[r²SCAN+rVV10] silver (100)/NaScO2 (10-14) stack (remark: this method failed a lab check: work of separation): work of interfacial separation = 0.659 J m⁻²
[r²SCAN+rVV10] Ca3SnO (110)/strontium telluride (100) stack, lattice match 2: work of interfacial separation = 0.565 J m⁻², shortest interatomic distance across the interface = 3.01 angstrom, interface dipole barrier = -0.221 eV
[r²SCAN+rVV10] barium peroxide (001)/beryllium sulfide (110) stack: work of interfacial separation = 0.296 J m⁻², shortest interatomic distance across the interface = 2.87 angstrom, interface dipole barrier = -0.0421 eV
[r²SCAN+rVV10] P-3m1 MgBr2(0001) on P63/mmc InGaO3(10-10), fit 3: work of interfacial separation = 0.258 J m⁻², shortest interatomic distance across the interface = 3.17 angstrom, interface dipole barrier = -0.324 eV
[r²SCAN+rVV10] orthorhombic bismuth vanadate (001)/silver aluminate (11-20) stack: work of interfacial separation = 1.46 J m⁻², shortest interatomic distance across the interface = 1.86 angstrom, interface dipole barrier = 1.85 eV
[r²SCAN+rVV10] SrZn2As2 (0001)/CaCd2As2 (0001) stack, lattice match 3: work of interfacial separation = 1.28 J m⁻², shortest interatomic distance across the interface = 2.69 angstrom, interface dipole barrier = 0.615 eV
[r²SCAN+rVV10] P42/mnm MoO2(100) on C2/m Sc2Si2O7(110) (remark: this method failed a lab check: work of separation): work of interfacial separation = 1.03 J m⁻²
[r²SCAN+rVV10] indium (001)/ruthenium diboride (110) stack, lattice match 3: work of interfacial separation = 1.87 J m⁻², shortest interatomic distance across the interface = 2.34 angstrom, Φ(In) − Φ(RuB2) = -1.29 eV
[r²SCAN+rVV10] aluminum phosphide (100)/titanium dioxide (112) (I41/amd) stack: work of interfacial separation = 2.09 J m⁻², shortest interatomic distance across the interface = 1.80 angstrom, interface dipole barrier = 1.02 eV
[r²SCAN+rVV10] manganese titanate (01-12)/calcium orthostannate (010) stack: work of interfacial separation = 1.62 J m⁻², shortest interatomic distance across the interface = 1.86 angstrom, interface dipole barrier = 1.37 eV
[r²SCAN+rVV10] CuZn(110) on Hf-ended SrHfO3(101) (orthorhombic perovskite structure) (remark: this method failed a lab check: a work of adhesion's change between two substrates): work of separation (WoS) = 1.13 J m⁻², W_ad (capped at 2γ_metal) = 1.13 J m⁻², Young's contact angle = 107 °
[r²SCAN+rVV10] chromium triiodide (0001)/neodymium oxide (0001) stack: work of interfacial separation = 0.359 J m⁻², shortest interatomic distance across the interface = 3.75 angstrom, interface dipole barrier = -0.381 eV